Computed values

1. In3GaP4 in P-43m: AMSET in r2SCAN μn(300 K) 2541 cm²/(V s), carrier mobility μ for holes at 300 K 106 cm²/(V s)